DFT results

Q: What does mBEEF give for Y3Sc2AlIn2N8 (P2/m) (remark: doubtful: the cell and its end members may not have kept one structure)?
A: The energy of mixing from Y3Sc3In2N8 and Y3Al3In2N8 in the P2/m structure is 16.83 meV/atom.